Computed values

compound & space group & theory & remark & formation energy referenced to the I4/m phases of K2LiScBr6 and K2LiScI6 [meV/atom] \\
\hline
ScLiK2I5Br & Cm & r2SCAN50 & doubtful: it includes the strain energy of another functional's geometry & 2.832 \\